DFT results

Compound  Theory  Remark  Thermochemical threshold energy at 0 K [eV]
reaction SnClBr3(g) + e⁻ → SnBr3(g) + Cl⁻(g)  r²SCAN-D4//ωB97X-D3(BJ)  not checked against measurements  -0.19